Calculated properties

DD-PBE0 on HSE06 geometries run on 4H-SiC (P63mc), Ir on Si's site, 4H polytype, charge 0, spin 1/2, on the hexagonal site of Si, about Cs symmetry, nucleus: Si with 4 C at 1.88 to 1.90 Å, 3.1 Å from the atom with the most spin, mean of 2 alike (remark: the isotropic part lacks core polarization) finished: isotropic ²⁹Si hyperfine parameter A_iso = -12.2 MHz, anisotropic ²⁹Si hyperfine constant b (A∥ = a + 2b) = -0.79 MHz